Calculated properties

## V_O + 2 H near the a-Al$_2$O$_3$/a-InGaZn$_4$O$_7$ interface, a-Al$_2$O$_3$ side of interface 1, d = 1.9 Å
HISS results
remark: one site in one model; the passivant doesn't stay bonded at the defect; its depth differs with its charge; the same calculation in HSE06 missed its lab check
Fermi level above the amorphous InGaZn$_4$O$_7$ VBM at which charge states +4 and +2 have equal formation energy: 2.94 eV

## interstitial oxygen near the interface between amorphous HfO$_2$ and the underlying amorphous InGaZn$_4$O$_7$, site 7.1 Å into a-InGaZn$_4$O$_7$ as measured from interface 1, bonding partners 1 In + 1 O + 1 Zn and 1 Ga + 1 In + 1 Zn in charge states 0 and -2, respectively
HISS results
remark: one site in one model; a metastable level in HSE06; the defect moves or rebonds away from this site; not converged with the cell's size; the same calculation in HSE06 missed its lab check
Fermi level above the amorphous InGaZn$_4$O$_7$ VBM at which charge states -1 and -2 have equal formation energy: 1.86 eV